DFT results

1. α-Ga2O3 (R-3c) with Si on 1.56% of the Ga sites (6.5×10²⁰ cm⁻³), periodic array of neutral dopants, at the undoped r2SCAN lattice, no spin-orbit coupling: TASK on r²SCAN geometries (remark: the same calculation in HSE06 missed its lab check) optical effective mass of the undoped host in the rigid-band approximation at the same electron concentration 0.388 m₀, bare plasma frequency ωp of the pristine host under rigid-band n-type doping to the same carrier density 1.52 eV
2. InAlP2 (P-4m2) with Si on 6.25% of the In sites (6.8×10²⁰ cm⁻³), ordered alloy, periodic array of neutral dopants, at the undoped r2SCAN lattice, no spin-orbit coupling: TASK on r²SCAN geometries (remark: the same calculation in HSE06 missed its lab check; the sampled k-points may miss some valleys) Drude effective mass of the pure host with as many conduction electrons on a homogeneous positive background 0.472 m₀, bare free-carrier plasmon energy of the impurity-free host with the same number of added electrons in jellium 1.41 eV
3. InAlP2 (P-4m2) with Be on 6.25% of the In sites (6.8×10²⁰ cm⁻³), ordered alloy, periodic array of neutral dopants, at the undoped r2SCAN lattice, no spin-orbit coupling: LAK on r²SCAN geometries (remark: the same calculation in HSE06 missed its lab check) rigid-band m*_opt of the dopant-free host at matched hole concentration 0.700 m₀, unscreened ħω_p (undoped host, rigid bands, same hole concentration) 1.16 eV
4. SiGe (F-43m) with V on 6.25% of the Ge sites (1.5×10²¹ cm⁻³), ordered alloy, periodic array of neutral dopants, at the undoped r2SCAN lattice, no spin-orbit coupling: TASK on r²SCAN geometries (remark: the same calculation in HSE06 missed its lab check) rigid-band m*_opt of the dopant-free host at matched hole concentration 0.321 m₀, unscreened ħω_p (undoped host, rigid bands, same hole concentration) 2.51 eV